DFT results

orthorhombic Ti₂Ru₃RhAl₂ (Pmm2, No. 25), W-for-Ru substitution (next to 2 Al, 2 Rh, 4 Ru and 6 Ti), 1/12 substitution
functional: WC
remark: doubtful: it includes the strain energy of another functional's geometry
energy of substitution: 2.31 eV

tetragonal EuOBr (P4/nmm, No. 129)
functional: PBEsol
magnetization M: 2.00 μB/atom

BaCaAl4O8 (Pm)
functional: WC
remark: doubtful
average electron effective mass: 1.32 mₑ

BaAgZn2 (R3m), (11-20) surface, 6.7 Å film
functional: r2SCAN+SOC
workfunction: 2.34 eV

monoclinic CdSnO₃ (P2₁/m, No. 11)
functional: HSE06
volume per atom: 15.0 Å^3/atom

Sr4Mg3 (Cmmm), Cu substituting for Mg, 1 in 12
functional: PBEsol
D(E) averaged from about 0.4 eV below to about 0.4 eV above EF: 1.045 states/eV per atom

rhombohedral IrCo₇Si₈ (R3, No. 146), Fe-for-Co substitution (site 3 of 3), 1/14 substitution
functional: r2SCAN+rVV10
remark: doubtful: it includes the strain energy of another functional's geometry
energy of substitution: 0.58 eV

rhombohedral Mg₄YCu₂ (R3̄m, No. 166), neutral interstitial C atom, 28 atoms per supercell
functional: r²SCAN
largest atomic shift in the host crystal: 0.340 Å

cubic PdCuAl₂(110) surface (Fm3̄m, No. 225), 8.5 Å slab
functional: r2SCAN+SOC
workfunction: 4.77 eV

Ir4PtAl5 (P4/mmm), (110) surface, 4.1 Å film
functional: PBEsol
D(E) averaged from about 0.2 eV below to about 0.2 eV above EF: 0.601 states/eV per atom

LaRuSn (C2/m), (001) surface, 19.9 Å film
functional: r2SCAN+SOC
workfunction: 2.77 eV

trigonal TiSn₃S₆Se₂ (P3̄m1, No. 164), neutral vacancy on the S sublattice (site 3 of 3), 36 atoms per supercell
functional: r2SCAN+D3(BJ)
mean outward displacement of first-shell atoms from the defect site: 0.389 Å
largest atomic shift in the host crystal: 0.409 Å